MgY2Cd4 (No. 12)
functional: r2SCAN+D3(BJ)-ATM
heat of formation: -0.31 eV per atom

VPd3 (No. 221)
functional: mBEEF
heat of formation: -0.33 eV per atom

Ti3GeC (No. 63)
functional: LDA
remark: doubtful: it includes the strain energy of another functional's geometry
heat of formation: -0.85 eV per atom

ZrNbFe4 (No. 216)
functional: PET-OMat-S (machine-learned potential)
heat of formation: -0.20 eV per atom

Mg3Au2In2Ge2 (Cm)
functional: MS1
remark: doubtful: it includes the strain energy of another functional's geometry
heat of formation: -0.28 eV per atom

Hg2ZnSTe2 (No. 8)
functional: HSE06
heat of formation: -0.37 eV per atom

Mg3WN3 (No. 63)
functional: vdW-DF3-opt2
remark: doubtful: it includes the strain energy of another functional's geometry
heat of formation: -0.78 eV per atom

Sr2ZnP2 (No. 72)
functional: BEEF-vdW
remark: doubtful: it includes the strain energy of another functional's geometry
heat of formation: -0.96 eV per atom

Co2PtNi2 (No. 139)
functional: HSE06
remark: doubtful: it includes the strain energy of another functional's geometry
heat of formation: -0.06 eV per atom

Al3PAsSb (No. 20)
functional: LDA
remark: doubtful: it includes the strain energy of another functional's geometry
heat of formation: -0.39 eV per atom

NiSe (P63/m)
functional: LDA
remark: doubtful: it includes the strain energy of another functional's geometry
heat of formation: -0.25 eV per atom
lab value: NiSe (phase not stated): formation enthalpy = -14.1 kcal/mol (298 K)

Mo3S2Se4 (No. 8)
functional: PET-MAD-S 1.6 (machine-learned potential)
remark: doubtful: it includes the strain energy of another functional's geometry
heat of formation: -0.82 eV per atom